Calculated properties

Compound & Symmetry & System & Method & Result & experiment \\
\hline
Ba & Im-3m & (211) surface & r2SCAN meta-GGA & surface formation energy 0.39 J m⁻² & - \\
Th$_{2}$N$_{2}$Po & I4/mmm & - & HSEsol & ΔE$_{f}$ -1.96 eV per atom & - \\
RbNa$_{2}$As & Pmmn & - & HSE06 hybrid DFT & computed band gap E$_{g}$ 0.62 eV & - \\
Pd6Hg2B & Fm-3m & - & r2SCAN meta-GGA & cell volume per atom 15.3 Å³ per atom & - \\
BaLa$_{2}$Te$_{4}$ & I$\bar{4}$2d & neutral tellurium vacancy (V$_{Te}$), Te-rich chemical potentials & r2SCAN+rVV10 & formation energy E$_{f}$ 3.78 eV & - \\
LiYAu$_{4}$ & F$\bar{4}$3m & - & DFT-LDA & shear modulus of elasticity 42 GPa; Young's modulus of elasticity 114 GPa & - \\
MgHf$_{5}$N$_{6}$ & C2/m & - & r2SCAN meta-GGA & mass per unit volume 12.19 g/cm^3; decomposition energy (negative if stable) 22 meV atom⁻¹; E$_{coh}$ 7.08 eV per atom; total DOS at the Fermi energy 0.23 per eV per atom & - \\
YFe$_{3}$Co$_{2}$ & P6/mmm & interstitial hydrogen (H$_{i}$) & r2SCAN meta-GGA & binding energy E$_{b}$ of one inserted H atom 0.11 eV; volume occupied by a single inserted H atom 1.4 Å3; M$_{tot}$(host cell + one H atom) − M$_{tot}$(host cell) 0.43 μ_B; net magnetic moment reduction caused by one added H atom -0.43 μ_B & - \\
zircon-type ScVO$_{4}$ & I4$_{1}$/amd & - & r2SCAN meta-GGA & mass per unit volume 3.78 g/cm^3; decomposition energy (negative if stable) -55 meV atom⁻¹; E$_{coh}$ 6.48 eV per atom & density = 3600 kg/m³, or 3.6 g/cm³ \\
CsGaH$_{3}$ & P$\bar{3}$m1 & - & r2SCAN meta-GGA & net magnetization 0.00 μB/atom & - \\
FeWN$_{2}$ & P6$_{3}$mc & - & r2SCAN meta-GGA & net magnetization 0.00 μB/atom & - \\
BaSc$_{31}$Se$_{32}$ & P4/mmm & - & r2SCAN meta-GGA & bulk modulus B 85 GPa & - \\